* α-As2Te3 (C2/m), V substituting for Te (site 3 of 3), 1 in 18: DFT-PBEsol (remark: doubtful: the moment doesn't fit the electron count, so bands are partly filled on this k-mesh) net spin magnetization integrated over the cell 1.475 Bohr magnetons, highest spin moment of any atom 1.964 Bohr magnetons